Task: estimate the r²SCAN+rVV10 result for a GeSb2Te4 (0001) (R-3m)/HfO2 (101) (P42/nmc) stack.
Answer: work per unit area to separate the interface into two free surfaces 0.331 J/m2, smallest cross-interface atomic separation 3.23 angstrom and interface dipole potential step ΔV -0.161 eV

Task: estimate the r²SCAN+rVV10 result for a BeTe (110) (F-43m)/SrTiO3 (110) (Pm-3m) stack, coincidence cell 2.
Answer: work per unit area to separate the interface into two free surfaces 1.05 J/m2, smallest cross-interface atomic separation 1.53 angstrom and interface dipole potential step ΔV 1.17 eV